Simulation summary

compound & symmetry & theory & result \\
\hline
orthorhombic ordered Ta$_{0.5}$Nb$_{0.5}$Sb & #44 & LDA & ΔH$_f$ -0.1 eV/atom \\
Ti3Ta2Ru4Cu & P4mm & PBEsol & computed E$_{gap}$ 0.0 eV \\